First-principles data

A surface Hf atom (bonded to 4 O and 2 F, and to N of the adsorbate; 1.0 Å below the adsorbate-free surface's top heavy atom) beside intact adsorbed NH3 on fluorine-terminated m-HfO$_2$(001) with a bridging F density of 7.6 nm⁻² (adsorbate coverage of 0.95 per nm²) was studied in HSE06 ΔSCF on r2SCAN+rVV10 geometries (remark: its lab check passed, but had no case like this; one of several forms of this termination; the surface is metastable, as it has a lower form; less sure for a transition metal in a compound), where its XPS chemical shift of Hf 4f7/2 from the substrate component equals 0.04 eV.